{"compound": "CH₃NC(CH₃)NCH(a) → CH₃CNCH₃(a) + HCN(a) on the ruthenium (101̄1) surface", "method": "optB88-vdW//rev-vdW-DF2", "remark": "the same calculation in rev-vdW-DF2 missed its lab check", "E_TS − E_IS, with the adsorbed reactant as initial state [eV]": 0.65}
{"compound": "reaction MoCp(CO)2(NO)* → Mo(CO)2(NO)* + (Cp)* on Mo(110) precovered with 4.6 H per nm²", "system": "slab area 1.75 × 10⁻¹⁴ cm² per cell", "method": "optB88-vdW//rev-vdW-DF2", "remark": "the same calculation in rev-vdW-DF2 missed its lab check on clean surfaces' barriers; DFT didn't follow the whole path", "E_TS − E_IS, with the adsorbed reactant as initial state [eV]": 2.77, "transition-state energy referenced to the vapour-phase reactant [eV]": -3.12}